Cu$_2$GaAlTe$_4$ in I$\bar{4}$, electron carriers / r2SCAN + spin-orbit coupling (remark: The undoped crystal's own electrons and holes change the coefficient by 10 μV/K or more up to 10¹⁸ per cm³ at 900 K, and the second set's often at heavier doping and lower temperature too. Those values hang on the gap, and on giving electrons and holes the same relaxation time. r2SCAN usually makes a gap too narrow. HSE06 gives these bands a gap of 1.39 eV) / S at carrier concentration 1e+18 cm⁻³ and T = 900 K -493 μV/K / S at carrier concentration 1e+19 cm⁻³ and T = 900 K -396 μV/K / S at carrier concentration 1e+20 cm⁻³ and T = 900 K -220 μV/K / S at carrier concentration 1e+21 cm⁻³ and T = 900 K -92 μV/K
ZnInAlSe$_4$ in I$\bar{4}$, electron carriers / HSE06 + spin-orbit coupling / S at carrier concentration 1e+18 cm⁻³ and T = 900 K -435 μV/K / S at carrier concentration 1e+19 cm⁻³ and T = 900 K -244 μV/K / S at carrier concentration 1e+20 cm⁻³ and T = 900 K -104 μV/K
Li$_7$Ge$_2$ in Cmmm, electron carriers / r2SCAN + spin-orbit coupling (remark: The undoped crystal's own electrons and holes change the coefficient by 10 μV/K or more up to 10²¹ per cm³ at 300 K, up to 10²¹ at 600 K and up to 10²¹ at 900 K, and the second set's often at heavier doping and lower temperature too. Those values hang on the overlap, and on giving electrons and holes the same relaxation time. r2SCAN can close a real gap. HSE06 gives these bands no gap) / S at carrier concentration 1e+18 cm⁻³ and T = 900 K -11 μV/K / S at carrier concentration 1e+19 cm⁻³ and T = 900 K -11 μV/K / S at carrier concentration 1e+20 cm⁻³ and T = 900 K -10 μV/K / S at carrier concentration 1e+21 cm⁻³ and T = 900 K -6 μV/K
BiO2 in C2/c, electrons / r2SCAN + spin-orbit coupling / S at carrier concentration 1e+18 cm⁻³ and T = 900 K -673 μV/K / S at carrier concentration 1e+19 cm⁻³ and T = 900 K -475 μV/K / S at carrier concentration 1e+20 cm⁻³ and T = 900 K -280 μV/K / S at carrier concentration 1e+21 cm⁻³ and T = 900 K -104 μV/K